Simulation summary

| Compound | Case | Method | Remark | ¹⁷O NMR quadrupolar coupling parameter C_Q [MHz] |
|---|---|---|---|---|
| InGaZnO4 in a low-density amorphous state at 5.53 g/cm³ | O atom (bonded to 2 Ga and 1 Zn; 3.37 Å from the defect) at an O vacancy (charge 0; the missing O was bonded to 1 In, 1 Ga and 1 Zn; nearest metals Ga at 1.5 Å, Zn at 1.7 Å, In at 2.1 Å, Ga at 2.8 Å and Ga at 3.3 Å) | HSE06 on r2SCAN geometries | such values missed their lab check; a learned potential made the glass | -4.91 |